First-principles data

Formula  Space group  System  Theory  Remark  Result
WSe₆ICl₆  P1̄  neutral antisite chlorine on the selenium sublattice (Cl(Se)) (site 3 of 3), 28-atom supercell  rVV10  -  D(E) averaged from about 0.4 eV below to about 0.4 eV above E_F 0.557 states/eV per atom
MgZnSe2  Cm  neutral Mg-on-Zn antisite (site 3 of 3), 24-atom cell, from the pure elements  HSE06  doubtful: it includes the strain energy of another functional's geometry  formation enthalpy -1.06 eV
Ru4Pd4SbAs3  P-43m  -  MS-B86bl  -  heat of formation -0.18 eV atom⁻¹
Mg₂YSi₂  P2/m  substitutional antimony impurity at the silicon site (Sb(Si)), 1/12 substitution  mBEEF  -  D(E) averaged from about 0.4 eV below to about 0.4 eV above E_F 0.313 states/eV per atom
Mo₄Se₃Te₅  Cm  -  HSE06@PBE  -  calculated band gap 1.02 eV
Ca₄Sn₂S₃O₅  Pm  -  GAM  doubtful: it includes the strain energy of another functional's geometry  heat of formation -1.70 eV atom⁻¹
Sn₂PtSe₆  R3̄  atomically thin sheet, 2-layer  r2SCAN+rVV10  -  average nearest-neighbour interatomic distance 2.558 angstrom; vertical height h between the lowest and highest atoms 9.055 angstrom
InGaPAs  P2  neutral phosphorus vacancy (V(P)) (site 1 of 2), 24-atom supercell  r²SCAN  doubtful: the moment doesn't fit the electron count, so bands are partly filled on this k-mesh  total spin moment m_s of the cell 0.667 μB; maximum local spin moment 0.112 μB